Calculated properties

We ran PBEsol on WTaSi4C6 (P3m1, no. 156) and found that its calculated bandgap is 0.0 eV. When AlGa3Te3Se (Cm) (+0.5% biaxial strain in the (001) plane) is calculated with rev-vdW-DF2, the mean atomic volume is 30 Å^3/atom.